Within HSEsol, AlScO3 (space group R3c) is found to have a theoretical least direct gap of 6.85 eV, a density of 4.17 g/cm³ and an energy above competing phases of 53 meV/atom. Measurements on AlScO3 (perovskite, Pnma) find a density of 4.28 g/cm³. In2MgSiP4 (space group I-42m) was studied in r²SCAN+rVV10, where its theoretical least direct gap equals 2.04 eV. Within r2SCAN, ordered Mg0.5Zn0.5SnAs2 (space group I-4) is found to have a theoretical least direct gap of 0.60 eV. Within HSE06+D3, W2NbS5Cl (space group P-3m1) is found to have a theoretical least direct gap of 1.27 eV and a density of 7.04 g/cm³.